Computed values

crystal & symmetry & theory & result & experiment \\
\hline
In2Ga4PSb5 & P3m1 & GGA-PBEsol & length of lattice vector a 4.328 Å; c 21.50 Å & - \\
lanthanum iron oxide (LaFeO$_3$) & R$\bar{3}$c & LDA+SOC & total magnetic moment per atom 0.53 μ_B/atom & LaFeO3 (orthorhombic perovskite, Pnma): saturation moment per atom 0.0088 μB (single crystal, in a saturating field, weak ferromagnetic moment of canted antiferromagnet) \\